First-principles data

orthorhombic Be$_{3}$SiAs$_{2}$Se$_{2}$ in #26, bands: hse06, direction: fastest, kelvin: 300, field: 100, length: 50 by ensemble Monte Carlo (on r2SCAN's valleys corrected by HSE06) -> electron drift velocity at 100 kV/cm 1.02 10⁷ cm/s, ensemble-averaged electron energy at a field strength of 100 kV/cm 0.115 eV, average electron velocity over the first 50 nm at 100 kV/cm 0.98 10⁷ cm/s, Monte Carlo electron mobility along the field 300 cm² V⁻¹ s⁻¹
trigonal KCd$_{4}$ScTe$_{6}$ in #164, bands: hse06, direction: fastest, kelvin: 300, field: 100, length: 50 by ensemble Monte Carlo (on r2SCAN's valleys corrected by HSE06) -> electron drift velocity at 100 kV/cm 0.31 10⁷ cm/s, ensemble-averaged electron energy at a field strength of 100 kV/cm 0.056 eV, average electron velocity over the first 50 nm at 100 kV/cm 0.30 10⁷ cm/s, Monte Carlo electron mobility along the field 36 cm² V⁻¹ s⁻¹
rhombohedral Li$_{2}$MgSe$_{2}$ in #160, bands: hse06, direction: fastest, kelvin: 300, field: 100, length: 50 by ensemble Monte Carlo (on r2SCAN's valleys corrected by HSE06) -> electron drift velocity at 100 kV/cm 0.90 10⁷ cm/s, ensemble-averaged electron energy at a field strength of 100 kV/cm 0.065 eV, average electron velocity over the first 50 nm at 100 kV/cm 0.85 10⁷ cm/s, Monte Carlo electron mobility along the field 120 cm² V⁻¹ s⁻¹
tetragonal Ca$_{4}$GeSe$_{5}$ in #79, bands: hse06, direction: fastest, kelvin: 300, field: 100, length: 50 by ensemble Monte Carlo (on r2SCAN's valleys corrected by HSE06) -> electron drift velocity at 100 kV/cm 0.45 10⁷ cm/s, ensemble-averaged electron energy at a field strength of 100 kV/cm 0.059 eV, average electron velocity over the first 50 nm at 100 kV/cm 0.44 10⁷ cm/s, Monte Carlo electron mobility along the field 48 cm² V⁻¹ s⁻¹
tetragonal germanium disulfide in #137 by ensemble Monte Carlo (on r2SCAN's valleys corrected by HSE06) -> electron drift velocity at 100 kV/cm 1.27 10⁷ cm/s
LiBeP in F-43m by ensemble Monte Carlo (on r2SCAN's valleys corrected by HSE06) -> electron drift velocity at 100 kV/cm 1.72 10⁷ cm/s
Be2SeS in P-4m2 by ensemble Monte Carlo (on r2SCAN's valleys corrected by HSE06) -> electron drift velocity at 100 kV/cm 1.89 10⁷ cm/s
CaIn2P2 in P63/mmc by ensemble Monte Carlo (on r2SCAN's valleys corrected by HSE06) -> electron drift velocity at 100 kV/cm 0.90 10⁷ cm/s
tetragonal ordered In$_{0.2}$Al$_{0.8}$P in #82 by ensemble Monte Carlo (on r2SCAN's valleys corrected by HSE06) -> electron drift velocity at 100 kV/cm 1.30 10⁷ cm/s
monoclinic Li$_{2}$GeSe$_{3}$ in #9 by ensemble Monte Carlo (on r2SCAN's valleys corrected by HSE06) (remark: with couplings borrowed from higher states) -> electron drift velocity at 100 kV/cm 0.21 10⁷ cm/s
monoclinic KInP$_{2}$ in #4 by ensemble Monte Carlo (on r2SCAN's valleys corrected by HSE06) (remark: with couplings borrowed from higher states) -> electron drift velocity at 100 kV/cm 0.61 10⁷ cm/s
trigonal LiInP in #164 by ensemble Monte Carlo (on r2SCAN's valleys corrected by HSE06) -> electron drift velocity at 100 kV/cm 1.24 10⁷ cm/s
Li3InP2 in Cmce by ensemble Monte Carlo (on r2SCAN's valleys corrected by HSE06) -> electron drift velocity at 100 kV/cm 1.24 10⁷ cm/s
SiS2 in P21/c by ensemble Monte Carlo (on r2SCAN's valleys corrected by HSE06) -> electron drift velocity at 100 kV/cm 0.86 10⁷ cm/s
LiYCd2Te4 in P3m1, bands: hse06, direction: fastest, kelvin: 300, field: 100, length: 50 by ensemble Monte Carlo (on r2SCAN's valleys corrected by HSE06) -> electron drift velocity at 100 kV/cm 0.40 10⁷ cm/s, ensemble-averaged electron energy at a field strength of 100 kV/cm 0.056 eV, average electron velocity over the first 50 nm at 100 kV/cm 0.39 10⁷ cm/s, Monte Carlo electron mobility along the field 45 cm² V⁻¹ s⁻¹